DFT results

DFT-PBEsol run on Rh₃YSi₂ (P6/mmm, #191), r2SCAN-relaxed structure finished: mean Fermi velocity = 8.06 ×10⁵ m/s
RPBE run on the asymmetric 78.6° tilt grain boundary about [110], (0 0 1)/(-7 7 2) in bcc Mo (remark: not checked against measurements) finished: grain boundary energy = 1.67 J/m²